## cleavage of NiCl2* into NiCl* + Cl* on a δ-Ni2Si(100) slab (cell axes b < a < c) terminated by Ni and pre-covered by 11.5 H per nm², slab area 1.05 × 10⁻¹⁴ cm² per cell
rev-vdW-DF2 results
remark: this method missed its lab check on clean surfaces' barriers; the layer rearranges into a higher form than its reference, and a lower one may exist
ETS − E(separately adsorbed products): 0.97 eV

## HCOOH* → CHOH* + O* on Mo(110) precovered with 2.7 CH2CHCH2/nm², slab area 1.12 × 10⁻¹⁴ cm² per cell
RPBE//rev-vdW-DF2 results
remark: an adsorbed state may be short-lived
ETS − E(separately adsorbed products): 1.64 eV

## reaction of adsorbed SiH4 with adsorbed F to give adsorbed SiH3 and adsorbed HF on Rh(111) pre-covered with 11.9 F atoms per nm², slab area 1.01 × 10⁻¹⁴ cm² per cell
r²SCAN+rVV10//rev-vdW-DF2 results
remark: the same calculation in rev-vdW-DF2 missed its lab check on clean surfaces' barriers; an adsorbed state may be short-lived; a lower path, on which other bonds change too, may exist; the slab's lower magnetic state isn't used
ETS − E(separately adsorbed products): 2.39 eV

## dissociation of adsorbed SiH2I2 into adsorbed SiH2I and I on Ni/Si-terminated NiSi(111) with 6.9 preadsorbed Cl atoms per nm², slab area 1.16 × 10⁻¹⁴ cm² per cell
r²SCAN+rVV10//rev-vdW-DF2 results
remark: the same calculation in rev-vdW-DF2 missed its lab check on clean surfaces' barriers; the barrier may be too low, as DFT didn't follow the whole path
ETS − E(separately adsorbed products): 1.83 eV
ETS − E(gas-phase reactant): 0.82 eV

## reaction HCOOH* → HCO* + OH* on Ru(0001) precovered with 1.3 hfac per nm², 1.59 nm² cell, hfac: hexafluoroacetylacetonate
rev-vdW-DF2 results
remark: this method missed its lab check on clean surfaces' barriers
ETS − E(separately adsorbed products): 0.75 eV

## reaction HCl* → Cl* + H* on Ru/Si-terminated CsCl-type RuSi(110) precovered with 6.2 P per nm², slab area 0.97 × 10⁻¹⁴ cm² per cell
rev-vdW-DF2 results
remark: this method missed its lab check on clean surfaces' barriers; the surface itself rearranges
ETS − E(separately adsorbed products): 0.76 eV

## surface step Si3H8* + Br* → SiH3SiH2SiH2* + HBr* on the Si-terminated Mo3Si(110) surface carrying 7.4 preadsorbed Br per nm², slab area 1.35 × 10⁻¹⁴ cm² per cell
r²SCAN+rVV10//rev-vdW-DF2 results
remark: the same calculation in rev-vdW-DF2 missed its lab check on clean surfaces' barriers; the barrier may be too high, as the path starts above the reactants' lowest state; the layer rearranges into a higher form than its reference, and a lower one may exist
ETS − E(separately adsorbed products): 1.97 eV